DFT results

| crystal | symmetry | case | method | remark | result |
|---|---|---|---|---|---|
| MnFe2Cd | #123 | Mo atom occupying a Mn lattice site, 1 in 8 | DFT-r2SCAN | - | density of states within about 0.4 eV of the Fermi energy 0.752 states/eV per atom; spin polarisation near the Fermi level -56.72 %; cell spin magnetic moment 71.74 μ_B; max. atomic spin moment ms 3.841 μ_B |
| Sc5Ge3 | #69 | - | DFT-HSE06 | - | density of states within about 0.4 eV of the Fermi energy 0.686 states/eV per atom |
| Zr3TaC2N2 | R-3m | - | r2SCAN-L | - | density of states within about 0.4 eV of the Fermi energy 0.305 states/eV per atom |
| NbCrTe5 | #11 | - | DFT-HSE06 | - | density of states within about 0.4 eV of the Fermi energy 0.173 states/eV per atom; spin polarisation near the Fermi level 16.15 %; max. atomic spin moment ms 3.271 μ_B |
| TiTaMoAl | P4mm | Hf substituting for Ta, 1 in 8 | DFT-PBEsol | - | density of states within about 0.4 eV of the Fermi energy 0.575 states/eV per atom |
| Na2LiAu3 | #194 | - | optB88-vdW | - | density of states within about 0.4 eV of the Fermi energy 0.247 states/eV per atom |
| RhPt4Pd7 | #164 | - | optB88-vdW | - | density of states within about 0.4 eV of the Fermi energy 1.646 states/eV per atom |
| PtNb2S6 | - | neutral Nb vacancy in a sheet, 27-atom cell | MS-B86bl | doubtful: the average over energy may be far from the value at the Fermi level itself, and can even change the other way | density of states within about 0.4 eV of the Fermi energy 0.170 states/eV per atom |
| PdCo7Si2Ge2 | Pm | - | r2SCAN+rVV10 | - | density of states within about 0.4 eV of the Fermi energy 0.617 states/eV per atom; spin polarisation near the Fermi level -40.21 %; max. atomic spin moment ms 1.256 μ_B |
| TiMo | #221 | - | AM05 | - | density of states within about 0.4 eV of the Fermi energy 1.470 states/eV per atom; mixing energy relative to Mo and Ti in the Im-3m structure -81.36 meV/atom |
| IrCo2Cu2Al5 | C2/m | Ga substituting for Al (next to 3 Al, 3 Co, 3 Cu and 2 Ir), 1 in 15 | r2SCAN+SOC | - | density of states within about 0.4 eV of the Fermi energy 0.460 states/eV per atom |
| BaAu3In3 | #59 | - | DFT-r2SCAN | - | density of states within about 0.4 eV of the Fermi energy 0.374 states/eV per atom |